Computed values

## diffusion of the Si self-interstitial along the Σ3 (111)[1-10] symmetric tilt grain boundary in fluorite NiSi2
r2SCAN results
remark: not checked against measurements; the defect's lowest form includes an antisite, and might come apart
segregation energy from the same defect in bulk NiSi2 (negative if bound): -3.97 eV